Simulation summary

substrate-free Hf₀.₅Zr₀.₅O₂ film 8 cation layers thick, cut parallel to the (100) plane of the tetragonal P42/nmc crystal, indexed on a 3.6 × 3.6 × 5.2 Å cell, Hf and Zr in alternate planes, in-plane lattice relaxed, with areas as cut, bare
functional: r²SCAN+rVV10
remark: not checked against measurements; the film left that phase as it relaxed, and what it became depends on the search; the k-mesh can miss a band edge
mean ionization potential (IP) of the top and bottom surfaces: 6.85 eV
χ (mean of both faces): 2.42 eV
theoretical energy gap (counting any surface states): 4.4 eV

unsupported 6-cation-layer ZrO₂ (100) slab cleaved from the antipolar Pbca phase, O exchanged for NH on both surfaces at 2 per 27 Å² each, indexed to lattice parameters 10.1, 5.3 and 5.1 Å
functional: HSE06 on r²SCAN+rVV10 geometries
remark: not checked against measurements; sensitive to the arrangement of H; the k-mesh can miss a band edge
mean ionization potential (IP) of the top and bottom surfaces: 6.21 eV
χ (mean of both faces): 1.60 eV
theoretical energy gap (counting any surface states): 4.6 eV

substrate-free HfO₂ film 5 cation layers thick, cut parallel to the (101) plane of the tetragonal P42/nmc crystal, top and bottom surfaces each with 2 H₂O added per 45 Å², Miller indices of the 3.6 × 3.6 × 5.2 Å cell
functional: one-shot HSE06 on r²SCAN+rVV10 orbitals and geometries
remark: this method missed its lab check; it may have no barrier to the lower form; sensitive to the arrangement of H; only metastable; the k-mesh can miss a band edge
IP (bulk VBM, average of both sides): 8.09 eV